DFT results

| compound | theory | remark | result |
|---|---|---|---|
| PbS(111) [Fm-3m]/MgB4(100) [Pnma] | r2SCAN+rVV10 | - | interfacial work of separation 0.78 J/m^2; shortest distance across the interface 2.50 Å |
| Fm-3m ErSb(100) on Fm-3m AcH2(111) | r2SCAN+rVV10 | - | interfacial work of separation 1.17 J/m^2; shortest distance across the interface 2.26 Å; contact potential 1.81 eV |
| Cu3Au(111) coating on AlN(11−20) | r2SCAN+rVV10 | this method failed its lab check | interfacial work of separation 1.58 J/m^2; work of adhesion (limited to the metal's work of cohesion) 1.58 J/m^2; contact angle 92 deg |
| Ti2O3(0001) [R-3c]/La(0001) [P63/mmc] | r2SCAN+rVV10 | - | interfacial work of separation 2.28 J/m^2; shortest distance across the interface 2.34 Å; contact potential 0.00 eV |
| Fm-3m ScSe(100) on P6/mmm LaGa2(10-12) | r2SCAN+rVV10 | - | interfacial work of separation 1.27 J/m^2; shortest distance across the interface 2.85 Å; contact potential -1.03 eV |
| Cmcm Pd3Te2(110) on P-3m1 Ta2C(10-10) | r2SCAN+rVV10 | - | interfacial work of separation 3.83 J/m^2; shortest distance across the interface 2.13 Å; contact potential 1.13 eV |
| Sr3Ti2O7(001) [I4/mmm]/MgO(100) [Fm-3m] | r2SCAN+rVV10 | - | interfacial work of separation 0.57 J/m^2; shortest distance across the interface 2.19 Å; interface dipole potential -0.99 eV |
| BaBiO3(10-1) [C2/m]/Cu3TaTe4(110) [P-43m] | r2SCAN+rVV10 | - | interfacial work of separation 0.84 J/m^2; shortest distance across the interface 1.85 Å; interface dipole potential 1.28 eV |